{"formula": "face-centered cubic palladium (111) surface", "case": "4.5 Å thick layer", "xc": "r2SCAN+rVV10", "DOS within ~0.2 eV of E_F [states/eV per atom]": 2.252}